Computed values

Q: What does r²SCAN+rVV10 give for RuRhCo$_2$ intermetallic in Cmmm?
A: The average DOS within approximately ±0.2 eV of the Fermi level is 1.032 states/eV per atom, the Fermi velocity averaged over the Fermi surface is 3.349 10⁵ m/s, the spin polarisation of the electronic states near the Fermi level is -18.73 % and the largest single-site spin moment (m$_{max}$) is 2.079 μB.

Q: What does GGA-PBEsol give for TaNbMo$_3$ intermetallic in Cm?
A: The average DOS within approximately ±0.2 eV of the Fermi level is 0.535 states/eV per atom.

Task: estimate the LDA (VWN) result for VOCl in Pmmn.
Answer: average DOS within approximately ±0.2 eV of the Fermi level 0.980 states/eV per atom, spin polarisation of the electronic states near the Fermi level 100 % and largest single-site spin moment (m$_{max}$) 1.656 μB
In experiments on it, the ordered moment is 1.48 μB (orthorhombic, for V, 4 K).

Q: What does GGA-PBEsol give for PbSiAs$_2$ in R3m?
A: The average DOS within approximately ±0.2 eV of the Fermi level is 0.474 states/eV per atom.

Q: What does GGA-PBE give for AgBi2 in R-3m?
A: The average DOS within approximately ±0.2 eV of the Fermi level is 0.485 states/eV per atom, the isotropically averaged Drude plasma energy is 7.824 eV, the in-plane Drude plasma frequency is 8.461 eV, the Drude ħω_p (c-axis component) is 6.364 eV, the ⟨ρλ⟩ (orientational average) is 9.409 10⁻¹⁶ Ω m² and the ρ$_{0λ}$ within the basal plane is 8.259 10⁻¹⁶ Ω m².

Task: estimate the GGA-PBE result for strontium calcium vanadium oxide (SrCaVO$_4$) in I4mm.
Answer: average DOS within approximately ±0.2 eV of the Fermi level 0.318 states/eV per atom, spin polarisation of the electronic states near the Fermi level 82.97 % and largest single-site spin moment (m$_{max}$) 0.621 μB

Task: estimate the GGA-PBEsol result for NbSiC2 in P-4m2.
Answer: average DOS within approximately ±0.2 eV of the Fermi level 0.626 states/eV per atom and Fermi velocity averaged over the Fermi surface 3.584 10⁵ m/s

Task: estimate the LDA result for ordered Hf$_{0.25}$Ti$_{0.75}$Si in Pm (-1.5% biaxial strain in the (001) plane).
Answer: average DOS within approximately ±0.2 eV of the Fermi level 0.287 states/eV per atom, E$_{strain}$ 6.333 meV atom⁻¹ and mean in-plane stress (negative in compression) -4.641 GPa

Task: estimate the r²SCAN+rVV10 result for In4S3Te3 in C2/m.
Answer: average DOS within approximately ±0.2 eV of the Fermi level 0.108 states/eV per atom

Task: estimate the GGA-PBE result for zirconium niobium tungsten nitride (ZrNb$_2$WN$_4$) in Cm.
Answer: average DOS within approximately ±0.2 eV of the Fermi level 0.280 states/eV per atom

Task: estimate the LDA (VWN) result for scandium aluminum phosphide (Sc$_2$AlP$_3$) in P$\bar{6}$m2.
Answer: average DOS within approximately ±0.2 eV of the Fermi level 0.194 states/eV per atom

Q: What does vdW-DF-cx give for HfZrN2 in P-6m2 (on the lattice of HfTiN2)?
A: The average DOS within approximately ±0.2 eV of the Fermi level is 0.241 states/eV per atom and the Fermi velocity averaged over the Fermi surface is 6.754 10⁵ m/s.

Task: estimate the LDA result for NbCaO$_2$S in P4/mmm.
Answer: average DOS within approximately ±0.2 eV of the Fermi level 0.270 states/eV per atom, G$_H$ 57.60 GPa, Young's modulus E in the Hill approximation 153.3 GPa, elastic constant C$_{11}$ 396.2 GPa, elastic constant C$_{12}$ 112.0 GPa and elastic constant C$_{13}$ 40.71 GPa

Q: What does r²SCAN give for palladium nickel silicide (PdNi$_3$Si$_4$) in Pm (+1.5% biaxial strain in the (001) plane, other dimensions held)?
A: The average DOS within approximately ±0.2 eV of the Fermi level is 0.248 states/eV per atom.

Q: What does PBE+U give for lithium iron copper oxide (Li$_2$FeCuO$_4$) in I$\bar{4}$m2 (-1.5% uniaxial strain along [001])?
A: The average DOS within approximately ±0.2 eV of the Fermi level is 0.179 states/eV per atom, the spin polarisation of the electronic states near the Fermi level is 56.98 % and the largest single-site spin moment (m$_{max}$) is 3.866 μB.

Task: estimate the SCAN result for W$_2$Ag intermetallic in Fmmm (-1.5% uniaxial strain along [100]).
Answer: average DOS within approximately ±0.2 eV of the Fermi level 0.679 states/eV per atom and Fermi velocity averaged over the Fermi surface 5.204 10⁵ m/s